Simulation summary

Calculations on the reaction Ru(tmm)(CO)3 → Ru(tmm)(CO)2* + CO (Ru(tmm)(CO)3 = tricarbonyl(trimethylenemethane)ruthenium) at a full inhibitor layer of (dimethylamino)trimethylsilane (bound by SiMe3(NMe2) + H* → SiC3H9* + C2H7N; 0.7 per nm²) on methylated a-SiO2 (SiOCH model) with 2.8 Si-CH3 and 1.4 OH per nm² (1.45 nm² supercell) with r2SCAN+rVV10 (remark: not checked against measurements; one patch of a glass that a learned potential made; the slab may have a lower form) yield an ETS relative to the separated reactants of 1.34 eV, an ETS − EIS, with the adsorbed state as initial state (IS) of 1.89 eV, a ΔETS, inhibited minus uninhibited surface, each at its best site of 0.14 eV, a ΔE_rxn (separated reactants → adsorbed products) of 1.15 eV and a ΔE_rxn (separated reactants → separated products) of 1.37 eV.
Calculations on the reaction [C4H9S]* + Hf(NEtMe)4 → NEtMe* + [C4H9S]Hf(NEtMe)3 (Hf(NEtMe)4 = tetrakis(ethylmethylamido)hafnium) at a full inhibitor layer of butanethiol (bound by BuSH → C4H9S* + ½ H2; 5.7 per nm²), less one molecule per cell, on bare (0001) face of ruthenium (1.57 nm² supercell) with rev-vdW-DF2//r2SCAN+rVV10 (remark: not checked against measurements; from a constrained structure, not a true saddle) yield an ETS relative to the separated reactants of 5.62 eV and an ETS − EIS, with the adsorbed state as initial state (IS) of 6.25 eV.
Calculations on the reaction [C4H7O2]* + Ru(tmm)(CO)3 → [C4H7O2]Ru(tmm)(CO)2* + CO (Ru(tmm)(CO)3 = tricarbonyl(trimethylenemethane)ruthenium) at a full inhibitor layer of butanoic acid (bound by nPrCOOH + NH2* → C4H7O2* + NH3; 4.3 per nm²) on amorphous Si3N4 film surface with NH2 and NH site densities of 4.3 and 4.3 nm⁻², respectively (1.16 nm² supercell) with rev-vdW-DF2//r2SCAN+rVV10 (remark: not checked against measurements; its edge-sharing tetrahedra may be unusually reactive; one patch of a glass that a learned potential made; the slab has a lower form) yield an ETS relative to the separated reactants of 1.89 eV, an ETS − EIS, with the adsorbed state as initial state (IS) of 2.40 eV, a ΔE_rxn (separated reactants → adsorbed products) of 1.85 eV and a ΔE_rxn (separated reactants → separated products) of 1.63 eV.